Rh₆ZnAl₅ (0 0 1) in Immm, #71 by RPBE -> hydrogen adsorption energy calculated with the RPBE functional -0.34 eV, ΔE_ads(OH) at the RPBE level -0.26 eV, H adsorption energy minus OH adsorption energy (RPBE) -0.07 eV
Pt3Si in Cmcm, (151) surface by RPBE -> hydrogen adsorption energy calculated with the RPBE functional -0.45 eV, ΔE_ads(OH) at the RPBE level -0.02 eV, H adsorption energy minus OH adsorption energy (RPBE) -0.43 eV
In₂Zr₆As₃S₆ (0001) in P6₃/m, #176, slab: large by RPBE -> hydrogen adsorption energy calculated with the RPBE functional 0.72 eV
MoFe₇As₁₆ (1 0 0) in P2/m, #10, slab: large by RPBE -> hydrogen adsorption energy calculated with the RPBE functional -0.09 eV, nitrogen adsorption energy calculated with the RPBE functional 0.14 eV, difference in energy of adsorption (H minus N) at the GGA-RPBE level -0.23 eV
Fe₃Pt (1 0 4) in P4/mmm, #123, slab: large by RPBE -> hydrogen adsorption energy calculated with the RPBE functional -0.57 eV, nitrogen adsorption energy calculated with the RPBE functional -0.58 eV, difference in energy of adsorption (H minus N) at the GGA-RPBE level 0.01 eV
CoPt2 in I4/mmm, (001) surface, slab: large by RPBE -> hydrogen adsorption energy calculated with the RPBE functional -0.23 eV, ΔE_ads(CO) at the RPBE level -1.17 eV, H adsorption energy minus CO adsorption energy (RPBE) 0.93 eV
NaPtCu (1 0 1) in Imma, #74 by RPBE -> hydrogen adsorption energy calculated with the RPBE functional -0.34 eV, ΔE_ads(OH) at the RPBE level -0.77 eV, H adsorption energy minus OH adsorption energy (RPBE) 0.43 eV
Y₂Sc₂SnSiO (1 0 0) in C2/m, #12 by RPBE -> hydrogen adsorption energy calculated with the RPBE functional -0.69 eV, ΔE_ads(NH₂) at the RPBE level -1.51 eV, H adsorption energy minus NH₂ adsorption energy (RPBE) 0.82 eV
La2PtAs2 in P63/mmc, (11-28) surface by RPBE -> hydrogen adsorption energy calculated with the RPBE functional -0.19 eV, ΔE_ads(CO) at the RPBE level -1.19 eV, H adsorption energy minus CO adsorption energy (RPBE) 1.00 eV
ThCo₂Si₂ (0 0 1) in I4/mmm, #139 by RPBE -> hydrogen adsorption energy calculated with the RPBE functional -0.36 eV
MgCr₃N₄ (1 0 0) in P2₁/m, #11, slab: large by RPBE -> hydrogen adsorption energy calculated with the RPBE functional -0.42 eV, chlorine adsorption energy calculated with the RPBE functional -0.95 eV, difference in energy of adsorption (H minus Cl) at the GGA-RPBE level 0.52 eV
La₂Bi₉SnO₂Se₇ (0 0 1) in Cm, #8 by RPBE -> hydrogen adsorption energy calculated with the RPBE functional 0.11 eV, ΔE_ads(OH) at the RPBE level 0.05 eV, H adsorption energy minus OH adsorption energy (RPBE) 0.06 eV
NbV₂O₆ (1 0 0) in P2₁, #4 by RPBE -> hydrogen adsorption energy calculated with the RPBE functional -0.20 eV
Li2PtSn in F-43m, (110) surface by RPBE -> hydrogen adsorption energy calculated with the RPBE functional -0.01 eV
Ni₁₃Pt₁₁ (1 0 3) in I4/mmm, #139 by RPBE -> hydrogen adsorption energy calculated with the RPBE functional -0.41 eV, ΔE_ads(OH) at the RPBE level -0.07 eV, H adsorption energy minus OH adsorption energy (RPBE) -0.34 eV
CaNiSb₂ in I4̄2d, #122 by RPBE (remark: relaxed again to a c axis 6% longer than its try's) -> hydrogen adsorption energy calculated with the RPBE functional 0.01 eV
TiNiGe in Pnma, (210) surface, slab: large by RPBE -> hydrogen adsorption energy calculated with the RPBE functional -0.72 eV
Mn₂Cu₂Sn₃ (1 0 1) in Pnma, #62, slab: large by RPBE -> hydrogen adsorption energy calculated with the RPBE functional -0.18 eV, sulfur adsorption energy calculated with the RPBE functional -0.95 eV, difference in energy of adsorption (H minus S) at the GGA-RPBE level 0.77 eV
Na4Pt4Cu3Ag in C2/m, (001) surface by RPBE -> hydrogen adsorption energy calculated with the RPBE functional -0.35 eV, ΔE_ads(OH) at the RPBE level -0.12 eV, H adsorption energy minus OH adsorption energy (RPBE) -0.23 eV
MnPd₄Cd₃ (0 0 1) in P2₁/m, #11 by RPBE -> hydrogen adsorption energy calculated with the RPBE functional -0.01 eV
Ir₂Pd (0001) in P3̄m1, #164, slab: large by RPBE -> hydrogen adsorption energy calculated with the RPBE functional -0.22 eV, ΔE_ads(OOH) at the RPBE level 4.04 eV, H adsorption energy minus OOH adsorption energy (RPBE) -4.26 eV
Ta₃Au₂C₂ (0001) in R3̄m, #166 by RPBE -> hydrogen adsorption energy calculated with the RPBE functional 0.25 eV
Ta₂N₃ (0 0 1) in P4̄m2, #115, slab: large by RPBE -> hydrogen adsorption energy calculated with the RPBE functional -0.68 eV, chlorine adsorption energy calculated with the RPBE functional 0.22 eV, difference in energy of adsorption (H minus Cl) at the GGA-RPBE level -0.90 eV
epsilon-ZrH₂ (1 0 1) in I4/mmm, #139 by RPBE -> hydrogen adsorption energy calculated with the RPBE functional -0.16 eV